{"formula": "CaC12 (calcium carbide)", "sg": "No. 191", "case": "2D sheet, number of layers: 2", "xc": "r2SCAN+D3(BJ)", "cleaving energy [J/m^2]": 0.41}
{"formula": "purple plague (AuAl2)", "sg": "Fm-3m", "case": "Ge substituting for Al, 1 in 16", "xc": "HSE06", "remark": "doubtful: it includes the strain energy of another functional's geometry", "ΔE_sub [eV]": 0.93}